Computed values

Task: estimate the HSE06+D3 result for ZrF4 (Ccce).
Answer: length of lattice vector a 4.981 Å, lattice parameter b 9.998 Å, lattice parameter c 4.974 Å, density 4.484 g cm⁻³, nearest-neighbor distance averaged over all atoms 2.112 Å and mean layer spacing 4.999 Å
Experiment gives ZrF4 (monoclinic, C2/c) a density of 4.6 g/cm³ (single crystal).

Q: What does r2SCAN give for MnTi3C2As2 (P3m1, no. 156)?
A: The length of lattice vector a is 3.195 Å and the lattice parameter c is 11.56 Å.

Q: What does r2SCAN+D3(BJ) give for ordered Hf0.25Zr0.75Se0.25Te1.75 (Pm, no. 6)?
A: The length of lattice vector a is 6.850 Å, the lattice parameter b is 3.958 Å and the lattice parameter c is 13.41 Å.

Task: estimate the r2SCAN result for BaCaCdAs2 (Cmc21, no. 36).
Answer: length of lattice vector a 4.457 Å, lattice parameter b 17.86 Å and lattice parameter c 7.157 Å

Q: What does HSE06 give for the H_O defect (2-fold site) in ordered Ba1.5Ca0.5GeO4 (P-3m1, no. 164) (1 in 16)?
A: The length of lattice vector a is 5.907 Å, the lattice parameter c is 7.563 Å, the mean dopant–nearest-neighbour distance is 2.010 Å and the ΔV/V (per-atom volumes) is 1.144 %.

Task: estimate the r2SCAN result for the Nb_Sc defect in LaSc2Ga2 (I4/mmm, no. 139) (1 in 10).
Answer: length of lattice vector a 4.403 Å, lattice parameter c 12.32 Å, average distance from the dopant site to its 8 nearest neighbors 2.901 Å and ΔV/V (per-atom volumes) -1.406 %

Task: estimate the r2SCAN result for the Ba_Y defect in YInSe2 (R-3m, no. 166) (1 in 7).
Answer: length of lattice vector a 4.231 Å, lattice parameter c 22.61 Å, average distance from the dopant site to its 6 nearest neighbors 3.189 Å and ΔV/V (per-atom volumes) 2.097 %

Q: What does r2SCAN give for HfPd14Al (P4/mmm, no. 123)?
A: The length of lattice vector a is 5.557 Å and the lattice parameter c is 7.814 Å.

Q: What does r2SCAN give for the Cl_Se defect (site 1 of 3) in ordered Cd0.5Hg0.5S0.25Se0.75 (Pm, no. 6) (1 in 12)?
A: The length of lattice vector a is 7.087 Å, the lattice parameter b is 4.325 Å, the lattice parameter c is 7.491 Å, the average distance from the dopant site to its 4 nearest neighbors is 2.911 Å and the ΔV/V (per-atom volumes) is 1.408 %.

Task: estimate the r2SCAN result for AgFe2GaTe4 (I-42m, no. 121).
Answer: length of lattice vector a 6.173 Å and lattice parameter c 12.29 Å

Task: estimate the r2SCAN result for Sn substituting for Cd in chalcopyrite CdGeAs2 (I-42d) (1 in 8).
Answer: length of lattice vector a 6.028 Å, lattice parameter c 11.35 Å, average distance from the dopant site to its 4 nearest neighbors 2.700 Å and ΔV/V (per-atom volumes) 1.886 %

Q: What does r2SCAN+D3(BJ) give for the Hf_Ta defect (site 1 of 2) in 1T'-tantalum ditelluride (1 in 9)?
A: The length of lattice vector a is 14.87 Å, the lattice parameter b is 3.675 Å, the lattice parameter c is 9.453 Å, the average distance from the dopant site to its 6 nearest neighbors is 2.873 Å and the ΔV/V (per-atom volumes) is 1.244 %.

Q: What does r2SCAN give for the As_Se defect (next to 2 Ti and 1 Zr) in a sheet of ordered Hf0.25Zr0.25Ti0.5Se2 (1 in 32)?
A: The length of lattice vector a is 7.355 Å, the lattice parameter b is 12.73 Å, the thickness t measured between outermost atomic centres is 3.142 Å, the average distance from the dopant site to its 3 nearest neighbors is 2.561 Å and the per-atom area change ΔA/A_0 is -0.556 %.

Q: What does r2SCAN give for the Cu_Ag defect in MgY2Ag (Fm-3m, no. 225) (1 in 8)?
A: The length of lattice vector a is 7.408 Å, the average distance from the dopant site to its 8 nearest neighbors is 3.145 Å and the ΔV/V (per-atom volumes) is -0.780 %.

Task: estimate the r2SCAN result for the Nb_Mo defect in Mo2Si (I4/mcm, no. 140) (1 in 16).
Answer: length of lattice vector a 5.943 Å, lattice parameter c 4.939 Å, average distance from the dopant site to its 15 nearest neighbors 2.935 Å and ΔV/V (per-atom volumes) 0.771 %

Q: What does r2SCAN give for Cd substituting for As in Cu3AsS4 (Pmn21) (1 in 4)?
A: The length of lattice vector a is 7.405 Å, the lattice parameter b is 6.426 Å, the lattice parameter c is 6.180 Å, the average distance from the dopant site to its 4 nearest neighbors is 2.483 Å and the ΔV/V (per-atom volumes) is 1.565 %.